formula, symmetry, system, theory, result
Mg3Zn5Pt4O16, "P2/m, no. 10", -, DFT-HSE06, theoretical direct band gap 2.72 eV; theoretical E_g (with SOC) 2.78 eV; theoretical density 7.73 g/cm³; energy above the lowest-energy combination of other phases 9 meV/atom
Sc2Ti5O13, "Cmcm, no. 63", start: r²SCAN, GW (G0W0 from r2SCAN), theoretical energy gap 4.34 eV
SrAl12O19, P63/mmc, -, an optimally tuned hybrid (PBE-based), tuned SR EXX fraction 34.6 %; spread of the Wannier function used for tuning 1.04 Å²
Si4N5, "C2/m, no. 12", -, DFT-r2SCAN, cell volume per atom 11.2 Å³ per atom